Calculated properties

r2SCAN+rVV10 gives glassy silicon lanthanum aluminum oxynitride (Si0.81La0.14Al0.05O0.655N0.833) (remark: a learned potential made the glass) a clamped-ion relative permittivity of 3.63 and a static dielectric constant (electronic + ionic) of 9.80.

r2SCAN+rVV10 predicts that glassy Sn0.74Si0.1Al0.09W0.07O2.02 (remark: a learned potential made the glass) has a ⟨Z*⟩ of Al of 2.96 e, a ⟨Z*⟩ of O of -1.98 e, a ⟨Z*⟩ of Si of 3.44 e, a ⟨Z*⟩ of Sn of 4.11 e and a ⟨Z*⟩ of W of 5.40 e.

r2SCAN+rVV10 gives glassy Ta0.77La0.23Ox (remark: a learned potential made the glass) a volumetric mass density of 7.405 g/cm³, a modulus of elasticity of 85.123 GPa, a cation coordination number (mean) of 6.156, a mean bond distance of 2.125 Å and an energy of formation from the elements of -3.214 eV atom⁻¹.

r2SCAN+rVV10 predicts that glassy In0.55Zn0.26W0.19O1.66 (remark: a learned potential made the glass) has a density d of 6.72 g/cm³.

r2SCAN+rVV10 predicts that glassy S0.38Ge0.23Sb0.2Te0.19 (remark: a learned potential made the glass) has a clamped-ion relative permittivity of 10.9 and a static dielectric constant (electronic + ionic) of 23.4.

r2SCAN+rVV10 predicts that glassy InGaSnOx (In:Ga:Sn = 46:37:17) (remark: a learned potential made the glass) has a ⟨Z*⟩ of Ga of 2.97 e, a ⟨Z*⟩ of In of 3.28 e, a ⟨Z*⟩ of O of -2.08 e and a ⟨Z*⟩ of Sn of 4.00 e.

r2SCAN+rVV10 gives amorphous Hf46Al25Zr17Si12 oxide (remark: a learned potential made the glass) a Cahill-Pohl minimum thermal conductivity at 300 K of 1.0 W/mK, a high-temperature minimum thermal conductivity (Cahill model) of 1.2 W/mK, a longitudinal sound velocity vl of 5.36 km s⁻¹ and a shear-wave velocity VS of 2.84 km s⁻¹.

r2SCAN meta-GGA gives glassy aluminum boron silicon oxynitride (Al0.78B0.13Si0.09O1.324N0.147) (remark: a learned potential made the glass) a total dielectric constant (electronic + ionic) of 8.036.